First-principles data

| crystal | symmetry | system | functional | remark | result |
|---|---|---|---|---|---|
| monoclinic HfO2(010) between TiN(001) electrodes | - | Hf atom (bonded to 5 O at 2.06 to 2.28 Å, 1 F at 2.10 Å and 1 N at 2.45 Å; bonded to the added F; 2.6 Å into the monoclinic HfO2(010) from the electrode's outer plane) at F on O's site (2.1 Å into the monoclinic HfO2(010) from the electrode's outer plane) in a stack | r2SCAN ΔSCF | atoms' shifts narrowly missed their lab check; one small model of the interface; the stack has a lower, rebuilt form; includes a wider rearrangement of the stack; atoms move off their sites; without the defect, a final state screened by an electron from the metal, up to 1 eV under the poorly screened one; a final state screened by an electron from the metal, up to 1 eV under the poorly screened one; the frozen core made Hf's shifts 21% too large in test molecules | Hf 4f BE shift vs. the same atom without the defect 0.41 eV |
| baddeleyite-type HfO2 | - | F–F complex (F(i)–F(O)), charge 0, on the O site with 3 Hf at 2.04 to 2.14 Å, atom: Hf with 6 O at 2.04 to 2.29 Å and 2 F at 2.27 to 2.47 Å, 2.3 Å from the defect | HSE06 ΔSCF on r2SCAN geometries | such values missed their lab check, which had only other elements; the frozen core may make Hf's shifts 10 to 20% too large | change in hafnium 4f binding energy from its perfect-crystal value 0.61 eV |
| ordered Hf0.5Zr0.5O2 | Pc | W-on-Hf substitution, polar orthorhombic phase, Hf and Zr in alternate (001) planes, charge +2, atom: Hf with 7 O at 2.02 to 2.32 Å, 3.8 Å from the defect | r2SCAN ΔSCF | such values missed their lab check, which had only other elements; the frozen core may make Hf's shifts 10 to 20% too large | change in hafnium 4f binding energy from its perfect-crystal value 0.35 eV; initial-state contribution to the Hf 4f core-level shift relative to the perfect crystal 0.35 eV; screening contribution to the Hf 4f binding-energy shift with respect to the pristine crystal 0.00 eV |
| amorphous HfO2 on amorphous Al2O3 | - | Hf atom (bonded to 6 O at 1.99 to 2.63 Å; 2.1 Å from the defect's centre; 2.8 Å into the amorphous HfO2 from the interface) at an O vacancy (charge 0; 1.7 Å into the amorphous HfO2 from the interface) in a stack | HSE06 ΔSCF | atoms' shifts narrowly missed their lab check; one small model of the interface; the frozen core made Hf's shifts 21% too large in test molecules | Hf 4f BE shift vs. the same atom without the defect -0.37 eV |
| amorphous In2O3 capped with amorphous HfO2 | - | Hf atom (bonded to 5 O at 1.97 to 2.46 Å and 1 N at 2.05 Å; bonded to the added N; 0.9 Å into the amorphous HfO2 from the interface) at an O vacancy with added NH (charge +4; 1.3 Å into the amorphous In2O3 from the interface) in a stack | HSE06 ΔSCF | atoms' shifts narrowly missed their lab check; one small model of the interface; includes a wider rearrangement of the stack; atoms move off their sites; the passivant doesn't stay bonded at the defect; the frozen core made Hf's shifts 21% too large in test molecules | Hf 4f BE shift vs. the same atom without the defect 0.47 eV |
| amorphous SiO2 capped with amorphous HfO2 | - | Hf atom (bonded to 7 O at 2.03 to 2.33 Å; 0.2 Å into the amorphous HfO2 from the interface) in a stack | HSE06 ΔSCF | atoms' shifts narrowly missed their lab check; one small model of the interface; the frozen core made Hf's shifts 21% too large in test molecules | Hf 4f core-electron binding energy shift (ΔCEBE), with the a-HfO2 interior average set to zero 0.72 eV |
| amorphous SiO2 capped with amorphous Hf0.5Zr0.5O2 | - | Hf atom (bonded to 6 O at 2.01 to 2.40 Å; 5.9 Å into the amorphous Hf0.5Zr0.5O2 from the interface) in a stack | r2SCAN ΔSCF on HSE06 geometries | atoms' shifts narrowly missed their lab check; one small model of the interface; the frozen core made Hf's shifts 21% too large in test molecules | Hf 4f core-electron binding energy shift (ΔCEBE), with the a-Hf0.5Zr0.5O2 interior average set to zero -0.24 eV |
| Hf0.5Zr0.5O2 on SiO2/Si(001) | - | Hf atom (bonded to 5 O at 1.89 to 2.17 Å; 2.8 Å into the amorphous Hf0.5Zr0.5O2 from the SiO2/Hf0.5Zr0.5O2 interface nearest the channel's lower face) in a stack | PBEsol ΔSCF on HSE06 geometries | atoms' shifts narrowly missed their lab check; one small model of the interface; a final state kept from drawing electrons into an empty level; the frozen core made Hf's shifts 21% too large in test molecules | Hf 4f core-electron binding energy shift (ΔCEBE), with the a-Hf0.5Zr0.5O2 interior average set to zero 0.02 eV; initial-state contribution to the Hf 4f core-level shift relative to the mean line inside the amorphous Hf0.5Zr0.5O2 -0.12 eV; ΔBE(Hf 4f) from final-state screening (vs. a-Hf0.5Zr0.5O2 interior average) 0.14 eV |
| Si(001) with an overlayer of HfO2 | - | Hf atom (bonded to 8 O at 2.00 to 2.73 Å; 2.8 Å from the defect's centre; 2.9 Å into the amorphous HfO2 from the interface) at interstitial H (charge +1; 2.2 Å into the amorphous HfO2 from the interface) in a stack | HSE06 ΔSCF | atoms' shifts narrowly missed their lab check; one small model of the interface; the frozen core made Hf's shifts 21% too large in test molecules | Hf 4f BE shift vs. the same atom without the defect 0.57 eV |
| HfO2/InAs(001) stack (In-terminated substrate) | - | Hf atom (bonded to 7 O at 1.98 to 2.21 Å; 5.9 Å into the amorphous HfO2 from the interface) in a stack | r2SCAN ΔSCF on HSE06 geometries | atoms' shifts narrowly missed their lab check; one small model of the interface; the frozen core made Hf's shifts 21% too large in test molecules | Hf 4f core-electron binding energy shift (ΔCEBE), with the a-HfO2 interior average set to zero 0.02 eV |
| HfO2 on SiO2/Si(110) | - | Hf atom (bonded to 5 O at 1.88 to 2.10 Å; 4.0 Å into the amorphous HfO2 from the SiO2/HfO2 interface nearest the channel's lower face) in a stack | r2SCAN ΔSCF on HSE06 geometries | atoms' shifts narrowly missed their lab check; one small model of the interface; a final state kept from drawing electrons into an empty level; the frozen core made Hf's shifts 21% too large in test molecules | Hf 4f core-electron binding energy shift (ΔCEBE), with the a-HfO2 interior average set to zero -0.37 eV |
| a-HfO2/ML-WS2 | - | Hf atom (bonded to 5 O at 1.93 to 2.43 Å and 1 S at 2.94 Å; 1.4 Å into the amorphous HfO2 from the interface) in a stack | r2SCAN ΔSCF on HSE06+D3(BJ) geometries | atoms' shifts narrowly missed their lab check; one small model of the interface; the frozen core made Hf's shifts 21% too large in test molecules | Hf 4f core-electron binding energy shift (ΔCEBE), with the a-HfO2 interior average set to zero -0.15 eV |